Computed values

formula & case & functional & remark & BE of occupied level 31 (levels counted from the highest, degeneracies grouped) [eV] & BE of occupied level 32 (levels counted from the highest, degeneracies grouped) [eV] & BE of occupied level 33 (levels counted from the highest, degeneracies grouped) [eV] \\
\hline
gaseous Ir(thd)(CO) & name: carbonyl(2,2,6,6-tetramethyl-3,5-heptanedionato)iridium & G0W0@ωB97X-D3(BJ)//ωB97X-D3(BJ) & not checked against measurements & 26.0 & 31.9 & 33.6 \\